Calculated properties

Task: estimate the PET-MAD-S 1.6 (machine-learned potential) result for Al6P2As3Sb (Cm).
Answer: volume 23.1 Å³/atom

Q: What does LDA give for NbMoS4 (P-6m2)?
A: The density of states within about 0.4 eV of the Fermi level is 0.365 states/eV per atom.

Task: estimate the HSE06@PBE result for a freestanding sheet of WMoSe3Te (remark: doubtful).
Answer: ionization energy 4.99 eV

Task: estimate the rev-vdW-DF2 result for the (100) surface of Cu2GeTe3 (Imm2) (8.5 Å film).
Answer: work function 4.93 eV

Task: estimate the GGA-PBEsol result for the (100) surface plane of Ni6Co (C2/m) (t_film = 9.9 Å).
Answer: mean distance to the nearest neighbour 2.400 Å, distance between the film's outermost nuclei 8.965 Å and shortest distance between two atoms 2.353 Å

Q: What does PET-OMAD-S (machine-learned potential) give for Zr3C2 (R-3c)?
A: The formation energy is -0.71 eV/atom.

Task: estimate the GGA-PBEsol result for the (100) surface of Cd4HgTe5 (Imm2) (6.9 Å film).
Answer: surface energy 0.27 J/m2

Task: estimate the LDA result for a sheet of In3GaSe3S (remark: doubtful).
Answer: electron affinity 4.67 eV

Task: estimate the LDA+SOC result for a sheet of 3R-WS2 (R3m) (2 layers) (remark: doubtful).
Answer: electron affinity 4.20 eV

Task: estimate the SevenNet-l3i5 (machine-learned potential) result for LiTiO2 (I41/amd).
Answer: formation energy -2.63 eV/atom

Q: What does GGA-PBEsol give for the (10-10) surface plane of Al2CuIr (P6_3mc) (t_film = 7.2 Å)?
A: The work function is 4.33 eV.

Q: What does LDA give for Sb substituting for Sn in Na6ZnSn2 (C2/m) (12.5% Sb)?
A: The density of states within about 0.4 eV of the Fermi level is 0.184 states/eV per atom.